Computed values

With r2SCAN, we obtain for La6CoSn2 (P-62m) (-0.75% (0001) biaxial strain) a strain normal to the (0001) plane of 0.812 %.

With MACE-MPA-0 (machine-learned potential), we obtain for Ga5Al3P8 (Amm2) (uniaxial strain ε = -3% along [001]) an energy relative to the unstrained cell of 4.278 meV/atom and a uniaxial stress, positive in tension of -2.129 GPa.

Calculations on GeCl3F3Si (C2/m) (at a pressure of 4 GPa) with HSE06+D3 yield a volume of 19.4 Å³/atom.

With LDA (VWN), we obtain for Sr2CoNbO6 (Fm-3m) (remark: doubtful) a mean electron mass of 0.46 m_e.

With OFR2, we obtain for Sc2PtPdGa2 (P-6m2) an energy of formation of -0.97 eV/atom.

With SevenNet-l3i5 (machine-learned potential), we obtain for PdPt3Al8 (Pm-3m) a shear modulus (Hill average) of 12.46 GPa, a Young's modulus (Hill average) of 36.19 GPa, an elastic constant C11 of 136.9 GPa, an elastic constant C12 of 121.9 GPa, an elastic constant C44 of 17.48 GPa and a Poisson's ratio (Hill average) of 0.453.

With r2SCAN, we obtain for Fr2KInCl6 (Fm-3m) an onset of strong absorption (10 per μm) of 5.146 eV, a reflectance at 589 nm of 7.100 %, a refractive index at 589 nm of 1.726, an extinction coefficient at 589 nm of 0.000, a refractive index at 193 nm of 2.196 and an extinction coefficient at 193 nm of 0.045.

With r2SCAN, we obtain for Bi2RuTiO6 (C2/m) a density of states within about 0.2 eV of the Fermi level of 0.291 states/eV per atom.